Calculated properties

According to HSE06 hybrid DFT, a complex of a missing arsenic atom and silicon substituting for gallium in GaAs (charge +1, spin 1/2, about Cs symmetry, nucleus: As with 1 Si at 2.39 Å and 3 Ga at 2.48 to 2.49 Å, 2.39 Å from the atom with the most spin, mean of 2 alike) (remark: this charge is never the stable one; the isotropic part lacks core polarization; in a test radical the isotropic part was over 25% off the all-electron value) has a principal ⁷⁵As hyperfine value (smallest in size) of 17.6 MHz, a principal ⁷⁵As hyperfine value (middle in size) of 23.1 MHz and a principal ⁷⁵As hyperfine value (largest in size) of 78.5 MHz. According to HSE06 hybrid DFT, As on Si's site next to Ga on Si's site in alpha-quartz SiO2 (space group P3221) (charge +1, spin 1/2, about C1 symmetry, nucleus: As with 4 O at 1.65 to 1.68 Å, part of the defect, 4.39 Å from the atom with the most spin) (remark: HSE06, which gave the structure, may spread the hole too far; the isotropic part lacks core polarization; in a test radical the isotropic part was over 25% off the all-electron value) has a principal ⁷⁵As hyperfine value (smallest in size) of -1.68 MHz, a principal ⁷⁵As hyperfine value (middle in size) of -2.13 MHz and a principal ⁷⁵As hyperfine value (largest in size) of -2.16 MHz.